Computed values

the gas-phase dissociative electron attachment e⁻ + SnMe3(NHMe) → SnMe2(NHMe) + CH3⁻ / PBE0-D3(BJ)//ωB97X-D3(BJ) (remark: not checked against measurements) / thermochemical threshold energy at 0 K: 2.80 eV